Calculated properties

ordered SnS0.2Se0.8 in No. 12 was studied in PBEsol, where its lowest optical phonon frequency at Γ (imaginary shown as negative) equals 29.87 cm⁻¹.
AgW3 in No. 225 was studied in PET-OMat-S (machine-learned potential), where its lowest optical phonon frequency at Γ (imaginary shown as negative) equals 93.41 cm⁻¹.